Calculated properties

[r2SCAN with independent particles and HSE06's gap, where absorption reaches 1 per μm] Ba3ZnMoO7 (space group Cmcm): E(α = 1 μm⁻¹) = 3.44 eV
[an independent-particle absorption spectrum (r2SCAN, shifted to HSE06's gap)] KCuO (space group I4/mmm) (remark: by direct transitions alone, 0.20 eV above the indirect gap): E(α = 1 μm⁻¹) = 3.10 eV
[r2SCAN+rVV10 with independent particles and r2SCAN+rVV10's gap, where absorption reaches 1 per μm] K₂AuSb (space group Cmcm) (remark: by direct transitions alone, 0.42 eV above the indirect gap): E(α = 1 μm⁻¹) = 1.61 eV
[an independent-particle absorption spectrum (r2SCAN+rVV10, shifted to HSE06's gap)] K₃BAs₂ (space group C2/c) (remark: by direct transitions alone, 0.52 eV above the indirect gap): E(α = 1 μm⁻¹) = 2.63 eV
[r2SCAN with independent particles and HSE06's gap, where absorption reaches 1 per μm] ZrOS (zirconium oxysulfide) (space group P2₁3) (remark: by direct transitions alone, 0.70 eV above the indirect gap): E(α = 1 μm⁻¹) = 4.24 eV
[r2SCAN with independent particles and r2SCAN's gap, where absorption reaches 1 per μm] Na3TlF6 (space group R3), gap: own, wavelength: 589, thickness: 500: E(α = 1 μm⁻¹) = 4.59 eV
[r2SCAN+rVV10 with independent particles and HSE06's gap, where absorption reaches 1 per μm] Hg₂Ti₂O(PO₄)₂ (space group I4/m): E(α = 1 μm⁻¹) = 2.18 eV
[r2SCAN with independent particles and HSE06's gap, where absorption reaches 1 per μm] BaYCuS₃ (space group Cmcm) (remark: by direct transitions alone, 0.64 eV above the indirect gap): E(α = 1 μm⁻¹) = 2.75 eV
[an independent-particle absorption spectrum (r2SCAN, shifted to HSE06's gap)] AlBO₃ (aluminum orthoborate) (space group R3̄c): E(α = 1 μm⁻¹) = 7.22 eV, high-frequency dielectric constant ε∞ in the independent-particle approximation = 3.73, IPA birefringence Δn(0) in the static limit = 0.021, n(0) (IPA) = 1.93, optical birefringence at λ = 589 nm (provided ħω is below the direct bandgap) = 0.023, refractive index at 589 nm (for photon energies below the direct gap) = 1.95
[r2SCAN with independent particles and HSE06's gap, where absorption reaches 1 per μm] BaCu₂S₂ (space group I4/mmm), gap: HSE06, wavelength: 589, thickness: 500: E(α = 1 μm⁻¹) = 1.45 eV
[r2SCAN with independent particles and HSE06's gap, where absorption reaches 1 per μm] BaCuScSe₃ (space group Cmcm) (remark: by direct transitions alone, 0.70 eV above the indirect gap): E(α = 1 μm⁻¹) = 2.15 eV
[r2SCAN with independent particles and r2SCAN's gap, where absorption reaches 1 per μm] TlAu(CN)₄ (space group C2/m), gap: own, wavelength: 589, thickness: 500 (remark: by direct transitions alone, 0.20 eV above the indirect gap): E(α = 1 μm⁻¹) = 4.52 eV
[r2SCAN with independent particles and G0W0's gap, where absorption reaches 1 per μm] TiSnO4 (space group Cmmm): E(α = 1 μm⁻¹) = 4.36 eV
[r2SCAN+rVV10 with independent particles and r2SCAN+rVV10's gap, where absorption reaches 1 per μm] Rb₄Au₃H (space group Im3̄m): E(α = 1 μm⁻¹) = 1.73 eV
[r2SCAN+rVV10 with independent particles and HSE06's gap, where absorption reaches 1 per μm] CdP2 (space group Pna21) (remark: by direct transitions alone, 0.39 eV above the indirect gap): E(α = 1 μm⁻¹) = 2.50 eV
[PBE with independent particles and HSE06's gap, where absorption reaches 1 per μm] BaSbSe₂I (space group Cmcm), gap: HSE06, wavelength: 589, thickness: 500: E(α = 1 μm⁻¹) = 1.55 eV